Computed values

InGaZnO₄ with an amorphous structure, O atom (bonded to 1 Ga and 3 Zn; 3.32 Å from the defect) at an O vacancy holding one H (charge +1; as H on metal; the missing O was bonded to 3 In and 1 Zn; nearest metals In at 2.1 Å, In at 2.3 Å, In at 2.4 Å, Zn at 2.4 Å and Zn at 3.0 Å) by DFT-r2SCAN (remark: not checked against measurements; a learned potential made the glass; without the cell's charged background, about 0.2 eV higher per unit of positive charge; with the core hole its sign may differ) -> initial-state O 1s core-level binding energy shift relative to the O average in the defect-free film 0.48 eV, initial-state O 1s core-level binding energy shift relative to the same atom in the defect-free structure 0.05 eV
amorphous In-Ga-Zn oxide (In:Ga:Zn = 2:1:1), O atom (bonded to 3 In and 1 Ga; 2.47 Å from the defect) at interstitial H (charge -1; as a hydroxyl; nearest metals Zn at 2.4 Å, Zn at 2.5 Å, In at 2.6 Å, In at 2.8 Å and In at 3.0 Å) by DFT-r2SCAN (remark: not checked against measurements; a learned potential made the glass; metals trap two of the electrons, and in HSE06 such forms are almost never as stable as charge +1; without the cell's charged background, about 0.2 eV higher per unit of positive charge; with the core hole its sign may differ) -> initial-state O 1s core-level binding energy shift relative to the O average in the defect-free film -0.28 eV, initial-state O 1s core-level binding energy shift relative to the same atom in the defect-free structure -0.38 eV
a-In-Zn-O (cation ratio In:Zn = 5:1), O atom (bonded to 3 In; to 4 In without the defect; 1.68 Å from the defect) at interstitial H (charge +1; as a hydroxyl; nearest metals In at 2.5 Å, In at 2.6 Å, In at 2.7 Å, In at 2.9 Å and In at 3.0 Å) by DFT-r2SCAN (remark: not checked against measurements; a learned potential made the glass; without the cell's charged background, about 0.2 eV higher per unit of positive charge; with the core hole its sign may differ) -> initial-state O 1s core-level binding energy shift relative to the O average in the defect-free film 0.44 eV, initial-state O 1s core-level binding energy shift relative to the same atom in the defect-free structure -0.06 eV
amorphous indium gallium zinc oxide with an atomic ratio of In:Ga:Zn = 1:1:2, O atom (bonded to 3 In and 1 Zn; 3.01 Å from the defect) at an O vacancy (charge +2; the missing O was bonded to 1 Ga and 2 Zn; nearest metals Zn at 1.9 Å, Zn at 2.1 Å, Ga at 2.6 Å, Ga at 3.1 Å and Zn at 3.2 Å) by DFT-r2SCAN (remark: not checked against measurements; a learned potential made the glass; without the cell's charged background, about 0.2 eV higher per unit of positive charge; with the core hole its sign may differ) -> initial-state O 1s core-level binding energy shift relative to the O average in the defect-free film -0.06 eV, initial-state O 1s core-level binding energy shift relative to the same atom in the defect-free structure 0.42 eV
amorphous In-Ga-Zn oxide (In:Ga:Zn = 3:1:2), O atom (bonded to 3 In and 1 Zn; to 2 In and 1 Zn without the defect; 3.79 Å from the defect) at interstitial H (charge -1; as a hydroxyl; nearest metals Ga at 2.5 Å, In at 2.8 Å, Zn at 2.8 Å, Zn at 3.2 Å and Ga at 3.3 Å) by DFT-r2SCAN (remark: not checked against measurements; a learned potential made the glass; it may ionize in a larger cell; metals trap two of the electrons, and in HSE06 such forms are almost never as stable as charge +1; without the cell's charged background, about 0.2 eV higher per unit of positive charge; with the core hole its sign may differ) -> initial-state O 1s core-level binding energy shift relative to the O average in the defect-free film -0.05 eV, initial-state O 1s core-level binding energy shift relative to the same atom in the defect-free structure 0.22 eV
amorphous indium gallium zinc oxide with an atomic ratio of In:Ga:Zn = 4:2:3, O atom (bonded to 1 In, 2 Ga and 1 Zn; to 1 In and 2 Ga without the defect; 3.50 Å from the defect) at interstitial H (charge +1; as a hydroxyl; nearest metals Zn at 2.5 Å, Zn at 2.5 Å, In at 2.5 Å, Ga at 2.8 Å and Ga at 2.8 Å) by DFT-r2SCAN (remark: not checked against measurements; a learned potential made the glass; without the cell's charged background, about 0.2 eV higher per unit of positive charge; with the core hole its sign may differ) -> initial-state O 1s core-level binding energy shift relative to the O average in the defect-free film 0.17 eV, initial-state O 1s core-level binding energy shift relative to the same atom in the defect-free structure 0.62 eV
amorphous indium gallium zinc oxide with an atomic ratio of In:Ga:Zn = 3:1:1, O atom (bonded to 3 In and 1 Zn; 2.90 Å from the defect) at an O vacancy holding one H (charge -1; as H on metal; the missing O was bonded to 2 In and 2 Zn; nearest metals Ga at 1.6 Å, In at 1.6 Å, Zn at 2.1 Å, Ga at 3.2 Å and Zn at 3.4 Å) by DFT-r2SCAN (remark: not checked against measurements; a learned potential made the glass; it may ionize in a larger cell; metals trap two of the electrons, and in HSE06 such forms are almost never as stable as charge +1; without the cell's charged background, about 0.2 eV higher per unit of positive charge; with the core hole its sign may differ) -> initial-state O 1s core-level binding energy shift relative to the O average in the defect-free film -0.39 eV, initial-state O 1s core-level binding energy shift relative to the same atom in the defect-free structure -0.20 eV
amorphous indium gallium zinc oxide with an atomic ratio of In:Ga:Zn = 1:3:6, O atom (bonded to 1 Ga and 3 Zn; 3.77 Å from the defect) at an O vacancy holding two H (charge +2; as one H on metal and a hydroxyl; the missing O was bonded to 1 Ga and 3 Zn; nearest metals Ga at 1.7 Å, Zn at 2.0 Å, Zn at 2.1 Å, Zn at 2.4 Å and Ga at 3.3 Å) by DFT-r2SCAN (remark: not checked against measurements; a learned potential made the glass; includes a lasting rearrangement of the glass; without the cell's charged background, about 0.2 eV higher per unit of positive charge; with the core hole its sign may differ) -> initial-state O 1s core-level binding energy shift relative to the O average in the defect-free film -0.34 eV, initial-state O 1s core-level binding energy shift relative to the same atom in the defect-free structure 0.01 eV
a-In-Zn-O (cation ratio In:Zn = 1:5), O atom (bonded to 4 Zn; 3.54 Å from the defect) at interstitial H (charge +1; as a hydroxyl; nearest metals Zn at 2.4 Å, Zn at 2.4 Å, Zn at 2.4 Å, Zn at 2.5 Å and Zn at 2.5 Å) by DFT-r2SCAN (remark: not checked against measurements; a learned potential made the glass; without the cell's charged background, about 0.2 eV higher per unit of positive charge; with the core hole its sign may differ) -> initial-state O 1s core-level binding energy shift relative to the O average in the defect-free film -0.52 eV, initial-state O 1s core-level binding energy shift relative to the same atom in the defect-free structure 0.04 eV
amorphous In-Zn oxide (In:Zn = 1:1), O atom (bonded to 4 In; to 3 In without the defect; 3.47 Å from the defect) at an O vacancy holding one H (charge +1; as H on metal; the missing O was bonded to 4 In; nearest metals In at 2.1 Å, In at 2.1 Å, In at 2.4 Å, In at 2.5 Å and In at 3.6 Å) by DFT-r2SCAN (remark: not checked against measurements; a learned potential made the glass; without the cell's charged background, about 0.2 eV higher per unit of positive charge; with the core hole its sign may differ) -> initial-state O 1s core-level binding energy shift relative to the O average in the defect-free film -0.25 eV, initial-state O 1s core-level binding energy shift relative to the same atom in the defect-free structure 0.00 eV
amorphous In-Ga-Zn oxide (In:Ga:Zn = 1:2:1), O atom (bonded to 1 Ga and 2 Zn; 2.96 Å from the defect) at interstitial H (charge -1; as a hydroxyl; nearest metals Ga at 2.5 Å, Ga at 2.6 Å, Ga at 2.6 Å, In at 2.7 Å and Ga at 3.4 Å) by DFT-r2SCAN (remark: not checked against measurements; a learned potential made the glass; metals trap two of the electrons, and in HSE06 such forms are almost never as stable as charge +1; includes a lasting rearrangement of the glass; without the cell's charged background, about 0.2 eV higher per unit of positive charge; with the core hole its sign may differ) -> initial-state O 1s core-level binding energy shift relative to the O average in the defect-free film 0.08 eV, initial-state O 1s core-level binding energy shift relative to the same atom in the defect-free structure 0.31 eV
Ga₂O₃ with an amorphous structure, O atom (bonded to 3 Ga; to 2 Ga without the defect; 2.27 Å from the defect) at interstitial H (charge -1; as H on metal; nearest metals Ga at 1.5 Å, Ga at 1.9 Å, Ga at 2.9 Å, Ga at 3.2 Å and Ga at 3.3 Å) by DFT-r2SCAN (remark: not checked against measurements; a learned potential made the glass; usually not the lowest form at this charge; without the cell's charged background, about 0.2 eV higher per unit of positive charge; with the core hole its sign may differ) -> initial-state O 1s core-level binding energy shift relative to the O average in the defect-free film -0.33 eV, initial-state O 1s core-level binding energy shift relative to the same atom in the defect-free structure 0.19 eV